ordered CuAl0.5Ga0.5O2 (P-31m); GGA-PBEsol; energy per atom referenced to the P-3m1 atomic arrangement -2.907 meV/atom
Zr2CN (P3m1); PET-OMAD-S (machine-learned potential); energy per atom referenced to the P-3m1 atomic arrangement -22.95 meV/atom
HfNbAlC (P-6m2); r²SCAN (remark: doubtful); energy per atom referenced to the P-3m1 atomic arrangement 3.388 meV/atom
Mg2ZnO3 (P6_3/mmc); optB86b-vdW+U (remark: doubtful: it includes the strain energy of another functional's geometry); energy per atom referenced to the P-3m1 atomic arrangement -4.744 meV/atom